DFT results

GeS₂ [I4̄2d], uniaxial strain ∥ [001]: -1.5%; r2SCAN; E(ε) − E(0) 0.303 meV/atom; stress along the uniaxial loading direction (positive for tension) -0.264 GPa
zircon LuVO₄, uniaxial strain ∥ [110]: -1%; PBEsol; E(ε) − E(0) 0.316 meV/atom; stress along the uniaxial loading direction (positive for tension) -0.766 GPa
Sr3Sc2O6 [I4/mmm], +2.25% shear strain between [100] and [001]; PET-OMAD-S (machine-learned potential); E(ε) − E(0) 0.959 meV/atom; τ 0.976 GPa
PX-phase PbTiO₃, uniaxial strain ∥ [001]: -2.4%; PBEsol; E(ε) − E(0) 4.198 meV/atom; stress along the uniaxial loading direction (positive for tension) -3.754 GPa
rock-salt CdO, uniaxial strain ∥ [001]: -1.5%; r2SCAN; E(ε) − E(0) 1.394 meV/atom; stress along the uniaxial loading direction (positive for tension) -2.326 GPa
scheelite-type YVO₄ [I4₁/a], (100)-plane biaxial strain: -1.2%; PBEsol; E(ε) − E(0) 2.451 meV/atom; half-trace of the in-plane stress tensor (compression negative) -2.602 GPa
Mg4TiSnO8 [P-1], -0.5% biaxial strain in the (001) plane; r2SCAN; E(ε) − E(0) 0.628 meV/atom; half-trace of the in-plane stress tensor (compression negative) -1.402 GPa
GaAl₂PAs₂ [Imm2], (100)-plane biaxial strain: -1%; r2SCAN; E(ε) − E(0) 2.517 meV/atom; half-trace of the in-plane stress tensor (compression negative) -1.762 GPa
BaCuPS₄ [I4̄], (001)-plane biaxial strain: +4.5%; PET-OMAD-S (machine-learned potential); E(ε) − E(0) 16.53 meV/atom; half-trace of the in-plane stress tensor (compression negative) 2.485 GPa
CoPtPdNi5 [P4/mmm], +1% uniaxial strain along [110], other dimensions held; SevenNet-l3i5 (machine-learned potential); E(ε) − E(0) 1.112 meV/atom; stress along the uniaxial loading direction (positive for tension) 2.880 GPa
Zr2TiS3Se3 [R3], +0.5% uniaxial strain along [11-20]; r2SCAN+D3(BJ); E(ε) − E(0) 0.191 meV/atom; stress along the uniaxial loading direction (positive for tension) 0.619 GPa
C₁₂H₁₀Cl₂HgN₂O₄ [P1̄], (001)-plane biaxial strain: -3%; PET-OMat-S+D3(BJ) (machine-learned potential); E(ε) − E(0) 1.437 meV/atom; half-trace of the in-plane stress tensor (compression negative) -0.703 GPa
Cd₃STe₂ [Imm2], (001)-plane biaxial strain: -1%; r2SCAN+rVV10; E(ε) − E(0) 0.941 meV/atom; half-trace of the in-plane stress tensor (compression negative) -0.410 GPa
W₂Fe₆SiGe₃ [I4mm], (001)-plane biaxial strain: +2.4%; PET-OMAD-S (machine-learned potential); E(ε) − E(0) 14.17 meV/atom; half-trace of the in-plane stress tensor (compression negative) 8.019 GPa
ZrTiSe₂H₂Br₂ [R3m], ε_biax = -2.25% in the (0001) plane, all other strains zero; r2SCAN+D3(BJ); E(ε) − E(0) 12.47 meV/atom; half-trace of the in-plane stress tensor (compression negative) -5.117 GPa
In6AsP5 [P31m], +3% shear strain between [11-20] and [1-100]; PBEsol; E(ε) − E(0) 2.234 meV/atom; τ 0.924 GPa
double perovskite Ba₂YNbO₆, ε_biax = +2.4% in the (001) plane, all other strains zero; PET-OMAD-S (machine-learned potential); E(ε) − E(0) 17.30 meV/atom; half-trace of the in-plane stress tensor (compression negative) 7.288 GPa
TiS3 [P21/m], +3.6% shear strain between [100] and [010]; LDA; E(ε) − E(0) 1.997 meV/atom; τ 1.081 GPa
Ag₇Al₃ [C2/m], strained +1.5% in shear between [001] and [010]; PBEsol; E(ε) − E(0) 0.711 meV/atom; τ 0.933 GPa
K₂SiAsP [Ima2], uniaxial strain ∥ [001]: -1.6%; PBEsol; E(ε) − E(0) 0.753 meV/atom; stress along the uniaxial loading direction (positive for tension) -0.531 GPa
Pb₄SSe₂Te [C2/m], (001)-plane biaxial strain: +1.5%; GFN1-xTB (tight binding); E(ε) − E(0) 5.213 meV/atom; half-trace of the in-plane stress tensor (compression negative) 2.141 GPa
In₃AlGaPAs₄ [C2], (100)-plane biaxial strain: -3%; r2SCAN; E(ε) − E(0) 15.08 meV/atom; half-trace of the in-plane stress tensor (compression negative) -3.234 GPa
PbC₂O₄ [C2/c], (010)-plane biaxial strain: +0.8%; r2SCAN+rVV10; E(ε) − E(0) 0.205 meV/atom; half-trace of the in-plane stress tensor (compression negative) 0.529 GPa
Sr₂AgHgBi₂ [P3m1], (0001)-plane biaxial strain: -0.75%; MACE-MPA-0 (machine-learned potential); E(ε) − E(0) 0.472 meV/atom; half-trace of the in-plane stress tensor (compression negative) -0.317 GPa
B1 PbTe, strained +1.2% in shear between [110] and [001]; PET-OMat-S (machine-learned potential); E(ε) − E(0) 0.158 meV/atom; τ 0.116 GPa
CuTi₂Sb₃ [P4̄m2], strained +5.4% in shear between [100] and [001]; PET-OMAD-S (machine-learned potential); E(ε) − E(0) 8.312 meV/atom; τ 2.496 GPa
Na₂Al₂As₃ [P2₁/c], (010)-plane biaxial strain: -1.2%; PBEsol; E(ε) − E(0) 1.615 meV/atom; half-trace of the in-plane stress tensor (compression negative) -0.974 GPa
Hg6S4SeTe [P3m1], -3% uniaxial strain along [11-20]; LDA; E(ε) − E(0) 3.013 meV/atom; stress along the uniaxial loading direction (positive for tension) -1.271 GPa
CsNaMgPb [Ama2], uniaxial strain ∥ [001]: +1.5%; PBEsol; E(ε) − E(0) 0.557 meV/atom; stress along the uniaxial loading direction (positive for tension) 0.298 GPa
TaSSe, two-dimensional (2D) nanosheet, uniaxial Δa/a0 = +3%, with a the shortest lattice vector; PET-OMat-S (machine-learned potential); E(ε) − E(0) 5.950 meV/atom; σ2D (uniaxial, tensile positive) 1.911 N/m
BaCu₂O₂ [I4₁/amd], (001)-plane biaxial strain: +2%; r2SCAN; E(ε) − E(0) 3.063 meV/atom; half-trace of the in-plane stress tensor (compression negative) 1.641 GPa
Hf₂N₂Se [P6₃/mmc], (0001)-plane biaxial strain: +1.6%; PET-OMat-S (machine-learned potential); E(ε) − E(0) 8.408 meV/atom; half-trace of the in-plane stress tensor (compression negative) 5.381 GPa